Simulation summary

| Compound | Space group | Case | Theory | Remark | Result |
|---|---|---|---|---|---|
| LaI2 | No. 139 | r2SCAN structure | HSE06 hybrid DFT | without dispersion, so weakly bound layers or chains may lie too far apart | product of bulk resistivity and electron mean free path for current along a, with constant mean free path 28.2 ×10⁻¹⁶ Ω m²; (ρ₀λ)_c, constant mean free path 1310 ×10⁻¹⁶ Ω m²; constant-mean-free-path ρλ (harmonic mean over the three principal axes) 41.9 ×10⁻¹⁶ Ω m² |
| MnP-type IrSi | Pnma | r2SCAN structure, axes b < a < c | r2SCAN meta-GGA | the lattice has imaginary phonons at 295 K in one or more functionals | product of bulk resistivity and electron mean free path for current along a, with constant mean free path 66.6 ×10⁻¹⁶ Ω m²; ρλ along the b axis at constant λ 8.17 ×10⁻¹⁶ Ω m²; (ρ₀λ)_c, constant mean free path 25.0 ×10⁻¹⁶ Ω m²; constant-mean-free-path ρλ (harmonic mean over the three principal axes) 16.9 ×10⁻¹⁶ Ω m² |
| Mg3Au | No. 194 | r2SCAN structure | GGA-PBEsol | - | product of bulk resistivity and electron mean free path for current along a, with constant mean free path 12.7 ×10⁻¹⁶ Ω m²; (ρ₀λ)_c, constant mean free path 19.5 ×10⁻¹⁶ Ω m²; constant-mean-free-path ρλ (harmonic mean over the three principal axes) 14.4 ×10⁻¹⁶ Ω m² |
| BaTl4 | No. 12 | r2SCAN structure, axes b < c < a | HSE06 hybrid DFT | - | constant-mean-free-path ρλ (harmonic mean over the three principal axes) 27.0 ×10⁻¹⁶ Ω m² |